Simulation summary

With PBEsol ΔSCF on r2SCAN+rVV10 geometries, we obtain for a C atom (in C2H6N; bonded to 3 H and N; one of 2 alike) of reacted Sn(NMe2)4 (split into C6H18N3Sn (on Cu) and C2H6N (on Cu)) on Cu(111) (clean surface) (0.67 nm⁻² coverage) (remark: not checked against measurements; other products may be lower) a core-level C 1s binding-energy shift (relative to C bonded to 3 H and N in gaseous Sn(NMe2)4, after adding the adsorbate-free surface's work function) of -1.10 eV. Calculations on a C atom (in C3H7O; bonded to 3 H and C; one of 2 alike) of the adsorbed product of the step Ti(OiPr)4 → Ti(OiPr)3* + OiPr* on bare wurtzite ZnO(101̄0) surface (0.75 nm⁻² coverage) with r2SCAN ΔSCF on r2SCAN+rVV10 geometries (remark: not checked against measurements; the product may have lower forms) yield a core-level C 1s binding-energy shift (relative to C bonded to 3 H and C in gaseous Ti(OiPr)4) of -0.31 eV, an initial-state part of the C 1s shift (relative to C bonded to 3 H and C in gaseous Ti(OiPr)4) of 0.63 eV and a final-state (screening) part of the C 1s shift (relative to C bonded to 3 H and C in gaseous Ti(OiPr)4) of -0.94 eV. Calculations on a C atom (bonded to 3 H and Hf) of intact adsorbed HfCp2Me2 on hydroxylated (1̄11) face of monoclinic-phase HfO₂ bearing 2.3 terminal and 2.3 bridging OH groups per square nanometer (0.76 nm⁻² coverage) with PBEsol ΔSCF on r2SCAN+rVV10 geometries (remark: not checked against measurements) yield a core-level C 1s binding-energy shift (relative to C bonded to 3 H and Hf in gaseous HfCp2Me2) of -0.21 eV. With PBEsol ΔSCF on r2SCAN+rVV10 geometries, we obtain for a C atom (in a molecule with no bond to the surface; bonded to 3 H and Si) of intact adsorbed SiMe(OMe)3 on OH-terminated α-cristobalite SiO₂(101) bearing 4.9 single Si–OH groups per square nanometer (0.61 nm⁻² coverage) (remark: not checked against measurements) a core-level C 1s binding-energy shift (relative to C bonded to 3 H and Si in gaseous SiMe(OMe)3) of 0.78 eV. With PBEsol ΔSCF on r2SCAN+rVV10 geometries, we obtain for a C atom (in a molecule with no bond to the surface; bonded to O and 3 C; one of 4 alike) of intact adsorbed Hf(OtBu)4 on hydroxyl-covered (0001) face of alpha-Al₂O₃ bearing 15.3 bridged OH groups per square nanometre (0.73 nm⁻² coverage) (remark: not checked against measurements) a core-level C 1s binding-energy shift (relative to C bonded to O and 3 C in gaseous Hf(OtBu)4) of -0.68 eV. With HSE06 ΔSCF on r2SCAN+rVV10 geometries, we obtain for a C atom (in C4H9S; bonded to 2 H, C and S) of reacted BuSH (split into C4H9S (on Zr) and H (on O)) on clean (1̄11) face of ZrO₂ in the monoclinic phase (0.75 nm⁻² coverage) (remark: not checked against measurements; other products may be lower) a core-level C 1s binding-energy shift (relative to C bonded to 2 H, C and S in gaseous BuSH) of -1.33 eV. Calculations on a C atom (in C3H9Si; bonded to 3 H and Si; C-Si 1.88 Å) of reacted SiMe3Cl (split into C3H9Si (on O) and Cl (on Sn)) on clean rutile SnO₂(110) surface (0.78 nm⁻² coverage) with r2SCAN ΔSCF on r2SCAN+rVV10 geometries (remark: not checked against measurements; other products may be lower) yield a core-level C 1s binding-energy shift (relative to C bonded to 3 H and Si in gaseous SiMe3Cl) of -0.03 eV, an initial-state part of the C 1s shift (relative to C bonded to 3 H and Si in gaseous SiMe3Cl) of 1.21 eV and a final-state (screening) part of the C 1s shift (relative to C bonded to 3 H and Si in gaseous SiMe3Cl) of -1.24 eV. Calculations on a C atom (in CO; bonded to O, and to 3 Pt of the surface) of the adsorbed product of the step CCTBA → CO* + C11H10Co2O5* (CCTBA dissociates at its Co-C bond) on Pt(111) (clean surface) (0.94 nm⁻² coverage) with r2SCAN ΔSCF on r2SCAN+rVV10 geometries (remark: not checked against measurements; the program warned about the relaxation's electronic state; the product may have lower forms) yield a core-level C 1s binding-energy shift (relative to C bonded to O and Co in gaseous CCTBA, a mean over 6 such atoms, after adding the adsorbate-free surface's work function) of -1.71 eV, an initial-state part of the C 1s shift (relative to C bonded to O and Co in gaseous CCTBA, a mean over 6 such atoms, after adding the adsorbate-free surface's work function) of 0.96 eV and a final-state (screening) part of the C 1s shift (relative to C bonded to O and Co in gaseous CCTBA, a mean over 6 such atoms, after adding the adsorbate-free surface's work function) of -2.67 eV. With PBEsol ΔSCF on r2SCAN+rVV10 geometries, we obtain for a C atom (bonded to 3 F and C; C-F 1.33 to 1.36 Å, C-C 1.53 Å) of intact adsorbed hexafluoroacetylacetone (enol) on pristine GaAs (110) facet (0.74 nm⁻² coverage) (remark: not checked against measurements; less sure, as electrons probably drifted into a level that the hole pulls down) a core-level C 1s binding-energy shift (relative to C bonded to 3 F and C in gaseous Hhfac, 1.34, 1.34, 1.34 and 1.52 Å from its heavy neighbours) of -2.37 eV. With HSE06 ΔSCF on r2SCAN+rVV10 geometries, we obtain for a C atom (in C6H6N; bonded to H and 2 C; one of 5 alike) of the adsorbed product of the step NH2* + aniline → NHPh* + NH3 on GaN(10-10), with one NH2 on each top Ga and one H on each top N (coverage 1.01 per nm²) (remark: not checked against measurements; the product may have lower forms) a core-level C 1s binding-energy shift (relative to C bonded to H and 2 C in gaseous aniline, C-C 1.39 to 1.40 Å) of -1.63 eV. Calculations on a Si–C defect pair (SiIn–CP) in zinc-blende indium phosphide (F4̄3m) (charge 0, atom: C with 1 Si at 1.87 Å and 3 In at 2.30 Å, part of the defect) with HSE06 ΔSCF on r2SCAN geometries (remark: such values missed their lab check; one k-point can split like atoms by about 0.3 eV) yield a core-level C 1s binding-energy shift (relative to C on P's site at charge -1) of 0.64 eV. Calculations on a C atom (in CH3; bonded to 3 H, and to Ge of the surface) of reacted AlMe2(OiPr) (split into C4H10AlClO (with Cl from the slab, with no bond to the surface) and CH3 (on Ge)) on Si0.5Ge0.5(100)-(2×1), with one Cl on each dimer atom (coverage 0.82 per nm²) with PBEsol ΔSCF on r2SCAN+rVV10 geometries (remark: not checked against measurements; one random arrangement of the alloy; other products may be lower) yield a core-level C 1s binding-energy shift (relative to C bonded to 3 H and Al in gaseous AlMe2(OiPr)) of -0.21 eV.